First-principles data

We ran optB88-vdW//rev-vdW-DF2 on the reaction NH3* → NH2* + H* on Al/Co-terminated CoAl(110) (remark: the same calculation in rev-vdW-DF2 missed its lab check) and found that its E_a from the adsorbed reactant is 0.94 eV and its energy of the activated complex relative to the reactant in the gas phase is 0.03 eV.

We ran optB88-vdW//rev-vdW-DF2 on CH2C(C)C(CH2)O* → CH2CO* + CH2CC* on Ru(10-11) (remark: the same calculation in rev-vdW-DF2 missed its lab check) and found that its E_a from the adsorbed reactant is 0.67 eV.

When the reaction Rh(CH2CHCHCH)* → Rh* + CH2CHCHCH* on Rh(111) is calculated with r²SCAN+rVV10//rev-vdW-DF2 (remark: the same calculation in rev-vdW-DF2 missed its lab check; the slab's lower magnetic state isn't used), the E_a from the adsorbed reactant is 0.53 eV.

We ran rev-vdW-DF2 on the reaction WH2(Cp)* → WH(Cp)* + H* on W(110) (remark: this method missed its lab check) and found that its E_a from the adsorbed reactant is 0.21 eV.